DFT results

Formula  Symmetry  System  Theory  Remark  Result
rhombohedral NiSi2Sr  R-3m  indium-on-silicon substitution, 1 in 16  HSE06  -  substitution energy 1.0 eV
orthorhombic zirconium monogermanide(001)  Pnma  13.4 Å film  r2SCAN+SOC  doubtful: it includes the strain energy of another functional's geometry  surface energy 1.4 J/m²